DFT results

r2SCAN gives wurtzstannite Cu2ZnSiSe4 a formation energy per atom of -0.49 eV per atom.

HSE06 predicts that WRuCu (space group I4mm, No. 107) (remark: doubtful: it includes the strain energy of another functional's geometry) has a formation energy per atom of 0.21 eV per atom.

r2SCAN gives LaMnTiGe2 (space group I-4m2, No. 119) (remark: doubtful) a formation energy per atom of -0.71 eV per atom.

TM predicts that CdZr3S (space group Cmcm, No. 63) (remark: doubtful: it includes the strain energy of another functional's geometry) has a formation energy per atom of -0.77 eV per atom.

r2SCAN gives CdY2Cu2 (space group P4/mbm, No. 127) a formation energy per atom of -0.33 eV per atom.

r²SCAN+rVV10 predicts that Ca4SnSiO8 (space group Cmmm, No. 65) (remark: doubtful: it includes the strain energy of another functional's geometry) has a formation energy per atom of -2.99 eV per atom.

PBEsol gives RuSi3O8 (space group Immm, No. 71) a formation energy per atom of -2.29 eV per atom.

r²SCAN-L gives MoCo2CuAl4 (space group R-3m, No. 166) a formation energy per atom of -0.26 eV per atom.

r²SCAN+rVV10 predicts that Pt2AgCu3 (space group P4/mmm, No. 123) has a formation energy per atom of -0.09 eV per atom.

r2SCAN gives HAlSO5 (space group C2/c, No. 15) a formation energy per atom of -2.05 eV per atom.

PBEsol gives TaNi5 (space group P-62m, No. 189) a formation energy per atom of -0.23 eV per atom.

r2SCAN gives MnAu4Cd3 (space group I4/mmm) (remark: doubtful: it includes the strain energy of another functional's geometry) a formation energy per atom of -0.22 eV per atom.

r2SCAN gives CeOF (space group P63/mmc, No. 194) a formation energy per atom of -3.61 eV per atom.

PET-OMat-S (machine-learned potential) gives VIr4Ge3 (space group I4/mmm, No. 139) a formation energy per atom of -0.13 eV per atom.

HSE06+D3(BJ) predicts that C6H14AgN4O12 (space group P-1) (remark: doubtful: it includes the strain energy of another functional's geometry) has a formation energy per atom of -0.79 eV per atom.

r²SCAN+rVV10 gives Mg2Y3Sn (space group P-3m1, No. 164) (remark: doubtful: it includes the strain energy of another functional's geometry) a formation energy per atom of -0.41 eV per atom.

SCAN+rVV10 predicts that NiPt2 (space group Cmmm, No. 65) (remark: doubtful: it includes the strain energy of another functional's geometry) has a formation energy per atom of -0.13 eV per atom.

r2SCAN predicts that MnFe11Co4Pd2Ni2 (space group I4mm, No. 107) has a formation energy per atom of -0.10 eV per atom.

PBEsol predicts that CsRbLi2Cd2Te4 (space group C222, No. 21) has a formation energy per atom of -0.87 eV per atom.

PBEsol predicts that Fe3Co2PtNi2 (space group Fmmm, No. 69) has a formation energy per atom of -0.05 eV per atom.

vdW-DF2 gives BeHg3S4 (space group I-42m) a formation energy per atom of -0.32 eV per atom.

r2SCAN predicts that Ca4NiAg3 (space group Pmm2) (remark: doubtful: it includes the strain energy of another functional's geometry) has a formation energy per atom of -0.21 eV per atom.

PET-OMat-S+D3(BJ) (machine-learned potential) predicts that LiNbRuSi (space group F-43m) has a formation energy per atom of -0.59 eV per atom.

RPA@r²SCAN gives InBiSSe2 (space group P3m1) a formation energy per atom of -0.55 eV per atom.